Boltzmann equation in PET-OMat, on a structure that the potential relaxed and DFT didn't gives zinc fluorotitanate (space group R-3) (temperature: 300) a relative coherence contribution to the lattice thermal conductivity at 300 K (BTE, machine-learned potential) of 21.24 %, a fraction of the scattering of heat-carrying phonons arising from four-phonon (4ph) processes at 300 K in a Boltzmann transport calculation with a machine learning interatomic potential (MLIP) of 23.7 %, a mean free path above which phonons carry half of the heat at 300 K (Boltzmann transport, machine-learned potential) of 2.7 nm, a κ_ph(300 K) along a from Boltzmann transport with a machine-learned force field of 1.93 W m⁻¹ K⁻¹, a κ_L along b at 300 K (BTE, MLIP) of 1.93 W m⁻¹ K⁻¹ and a c-axis lattice thermal conductivity at 300 K from the Boltzmann transport equation with a machine-learned potential of 2.40 W m⁻¹ K⁻¹.

Boltzmann equation in PET-MAD, on a structure that the potential relaxed and DFT didn't predicts that zinc monoxide (space group F-43m) (temperature: 300) has a relative coherence contribution to the lattice thermal conductivity at 300 K (BTE, machine-learned potential) of 1.51 %, a fraction of the scattering of heat-carrying phonons arising from four-phonon (4ph) processes at 300 K in a Boltzmann transport calculation with a machine learning interatomic potential (MLIP) of 14.9 %, a mean free path above which phonons carry half of the heat at 300 K (Boltzmann transport, machine-learned potential) of 144.1 nm, a κ_ph(300 K) along a from Boltzmann transport with a machine-learned force field of 65.69 W m⁻¹ K⁻¹, a κ_L along b at 300 K (BTE, MLIP) of 65.69 W m⁻¹ K⁻¹ and a c-axis lattice thermal conductivity at 300 K from the Boltzmann transport equation with a machine-learned potential of 65.69 W m⁻¹ K⁻¹. Measurements on ZnO (P63mc) find a thermal conductivity of 54 W/(m K) (single crystal, along c, 300 K). Measurements on ZnO (wurtzite, P63mc) find a thermal conductivity of 60 W/(m K) (in the basal plane).

Boltzmann equation in PET-MAD, on a structure that the potential relaxed and DFT didn't predicts that cadmium tetraphosphide (space group P21/c) (temperature: 300) has a relative coherence contribution to the lattice thermal conductivity at 300 K (BTE, machine-learned potential) of 10.72 %, a fraction of the scattering of heat-carrying phonons arising from four-phonon (4ph) processes at 300 K in a Boltzmann transport calculation with a machine learning interatomic potential (MLIP) of 14.9 %, a mean free path above which phonons carry half of the heat at 300 K (Boltzmann transport, machine-learned potential) of 3.1 nm, a κ_ph(300 K) along a from Boltzmann transport with a machine-learned force field of 0.91 W m⁻¹ K⁻¹, a κ_L along b at 300 K (BTE, MLIP) of 1.49 W m⁻¹ K⁻¹ and a c-axis lattice thermal conductivity at 300 K from the Boltzmann transport equation with a machine-learned potential of 1.25 W m⁻¹ K⁻¹.

Boltzmann equation in PET-OMat, on a structure that the potential relaxed and DFT didn't gives M-neodymium orthoniobate (temperature: 300, grain: 20) a relative coherence contribution to the lattice thermal conductivity at 300 K (BTE, machine-learned potential) of 10.73 %, a fraction of the scattering of heat-carrying phonons arising from four-phonon (4ph) processes at 300 K in a Boltzmann transport calculation with a machine learning interatomic potential (MLIP) of 3.6 %, a mean free path above which phonons carry half of the heat at 300 K (Boltzmann transport, machine-learned potential) of 10.7 nm, a κ_ph(300 K) along a from Boltzmann transport with a machine-learned force field of 4.13 W m⁻¹ K⁻¹, a κ_L along b at 300 K (BTE, MLIP) of 4.13 W m⁻¹ K⁻¹ and a c-axis lattice thermal conductivity at 300 K from the Boltzmann transport equation with a machine-learned potential of 2.81 W m⁻¹ K⁻¹.

Boltzmann equation in PET-MAD, on a structure that the potential relaxed and DFT didn't predicts that Cd4OSe3 (space group P-43m) (temperature: 300) has a relative coherence contribution to the lattice thermal conductivity at 300 K (BTE, machine-learned potential) of 6.18 %, a fraction of the scattering of heat-carrying phonons arising from four-phonon (4ph) processes at 300 K in a Boltzmann transport calculation with a machine learning interatomic potential (MLIP) of 28.5 %, a mean free path above which phonons carry half of the heat at 300 K (Boltzmann transport, machine-learned potential) of 16.7 nm, a κ_ph(300 K) along a from Boltzmann transport with a machine-learned force field of 1.99 W m⁻¹ K⁻¹, a κ_L along b at 300 K (BTE, MLIP) of 1.99 W m⁻¹ K⁻¹ and a c-axis lattice thermal conductivity at 300 K from the Boltzmann transport equation with a machine-learned potential of 1.99 W m⁻¹ K⁻¹.

Boltzmann equation in PET-MAD, on a structure that the potential relaxed and DFT didn't gives indium monoantimonide (space group F-43m) (temperature: 300, grain: 20) a relative coherence contribution to the lattice thermal conductivity at 300 K (BTE, machine-learned potential) of 1.17 %, a fraction of the scattering of heat-carrying phonons arising from four-phonon (4ph) processes at 300 K in a Boltzmann transport calculation with a machine learning interatomic potential (MLIP) of 20.1 %, a mean free path above which phonons carry half of the heat at 300 K (Boltzmann transport, machine-learned potential) of 295.0 nm, a κ_ph(300 K) along a from Boltzmann transport with a machine-learned force field of 16.47 W m⁻¹ K⁻¹, a κ_L along b at 300 K (BTE, MLIP) of 16.47 W m⁻¹ K⁻¹ and a c-axis lattice thermal conductivity at 300 K from the Boltzmann transport equation with a machine-learned potential of 16.47 W m⁻¹ K⁻¹. Measurements on InSb (F-43m) find a thermal conductivity of 18 W/(m K) (zincblende, 298 K) and a thermal conductivity of 18 W/(m K) (1e+17 carriers per cm³, 273 K, n-type).

Boltzmann equation in PET-MAD, on a structure that the potential relaxed and DFT didn't predicts that sodalite-type C4A3 (temperature: 300) has a relative coherence contribution to the lattice thermal conductivity at 300 K (BTE, machine-learned potential) of 10.57 %, a fraction of the scattering of heat-carrying phonons arising from four-phonon (4ph) processes at 300 K in a Boltzmann transport calculation with a machine learning interatomic potential (MLIP) of 7.5 %, a mean free path above which phonons carry half of the heat at 300 K (Boltzmann transport, machine-learned potential) of 29.5 nm, a κ_ph(300 K) along a from Boltzmann transport with a machine-learned force field of 5.10 W m⁻¹ K⁻¹, a κ_L along b at 300 K (BTE, MLIP) of 5.10 W m⁻¹ K⁻¹ and a c-axis lattice thermal conductivity at 300 K from the Boltzmann transport equation with a machine-learned potential of 5.10 W m⁻¹ K⁻¹.

Boltzmann equation in PET-MAD, on a structure that the potential relaxed and DFT didn't gives matlockite-type barium bromide fluoride (temperature: 300, grain: 20) a relative coherence contribution to the lattice thermal conductivity at 300 K (BTE, machine-learned potential) of 5.15 %, a fraction of the scattering of heat-carrying phonons arising from four-phonon (4ph) processes at 300 K in a Boltzmann transport calculation with a machine learning interatomic potential (MLIP) of 15.7 %, a mean free path above which phonons carry half of the heat at 300 K (Boltzmann transport, machine-learned potential) of 10.8 nm, a κ_ph(300 K) along a from Boltzmann transport with a machine-learned force field of 2.50 W m⁻¹ K⁻¹, a κ_L along b at 300 K (BTE, MLIP) of 2.50 W m⁻¹ K⁻¹ and a c-axis lattice thermal conductivity at 300 K from the Boltzmann transport equation with a machine-learned potential of 1.55 W m⁻¹ K⁻¹.

Boltzmann equation in PET-MAD, on a structure that the potential relaxed and DFT didn't gives LiGe3SbTe5 (space group Cm) (temperature: 300) a relative coherence contribution to the lattice thermal conductivity at 300 K (BTE, machine-learned potential) of 24.77 %, a fraction of the scattering of heat-carrying phonons arising from four-phonon (4ph) processes at 300 K in a Boltzmann transport calculation with a machine learning interatomic potential (MLIP) of 15.5 %, a mean free path above which phonons carry half of the heat at 300 K (Boltzmann transport, machine-learned potential) of 9.0 nm, a κ_ph(300 K) along a from Boltzmann transport with a machine-learned force field of 0.57 W m⁻¹ K⁻¹, a κ_L along b at 300 K (BTE, MLIP) of 1.23 W m⁻¹ K⁻¹ and a c-axis lattice thermal conductivity at 300 K from the Boltzmann transport equation with a machine-learned potential of 0.76 W m⁻¹ K⁻¹.

Boltzmann equation in PET-MAD, on a structure that the potential relaxed and DFT didn't predicts that germanium(II) telluride (space group R3m) (temperature: 300) has a relative coherence contribution to the lattice thermal conductivity at 300 K (BTE, machine-learned potential) of 1.18 %, a fraction of the scattering of heat-carrying phonons arising from four-phonon (4ph) processes at 300 K in a Boltzmann transport calculation with a machine learning interatomic potential (MLIP) of 17.6 %, a mean free path above which phonons carry half of the heat at 300 K (Boltzmann transport, machine-learned potential) of 15.4 nm, a κ_ph(300 K) along a from Boltzmann transport with a machine-learned force field of 5.22 W m⁻¹ K⁻¹, a κ_L along b at 300 K (BTE, MLIP) of 5.22 W m⁻¹ K⁻¹ and a c-axis lattice thermal conductivity at 300 K from the Boltzmann transport equation with a machine-learned potential of 2.80 W m⁻¹ K⁻¹. In the lab, GeTe (rhombohedral, R3m) shows a thermal conductivity of 8 W/(m K) (300 K, total, p-type with high carrier concentration).

Boltzmann equation in PET-MAD, on a structure that the potential relaxed and DFT didn't predicts that diyttrium trisulfide (space group C2/m) (temperature: 300) has a relative coherence contribution to the lattice thermal conductivity at 300 K (BTE, machine-learned potential) of 5.25 %, a fraction of the scattering of heat-carrying phonons arising from four-phonon (4ph) processes at 300 K in a Boltzmann transport calculation with a machine learning interatomic potential (MLIP) of 6.6 %, a mean free path above which phonons carry half of the heat at 300 K (Boltzmann transport, machine-learned potential) of 19.4 nm, a κ_ph(300 K) along a from Boltzmann transport with a machine-learned force field of 2.73 W m⁻¹ K⁻¹, a κ_L along b at 300 K (BTE, MLIP) of 4.96 W m⁻¹ K⁻¹ and a c-axis lattice thermal conductivity at 300 K from the Boltzmann transport equation with a machine-learned potential of 1.58 W m⁻¹ K⁻¹.

Boltzmann equation in PET-MAD, on a structure that the potential relaxed and DFT didn't gives BeCdGe2As4 (space group I-4) (temperature: 300) a relative coherence contribution to the lattice thermal conductivity at 300 K (BTE, machine-learned potential) of 0.34 %, a fraction of the scattering of heat-carrying phonons arising from four-phonon (4ph) processes at 300 K in a Boltzmann transport calculation with a machine learning interatomic potential (MLIP) of 9.5 %, a mean free path above which phonons carry half of the heat at 300 K (Boltzmann transport, machine-learned potential) of 224.7 nm, a κ_ph(300 K) along a from Boltzmann transport with a machine-learned force field of 14.52 W m⁻¹ K⁻¹, a κ_L along b at 300 K (BTE, MLIP) of 14.52 W m⁻¹ K⁻¹ and a c-axis lattice thermal conductivity at 300 K from the Boltzmann transport equation with a machine-learned potential of 11.62 W m⁻¹ K⁻¹.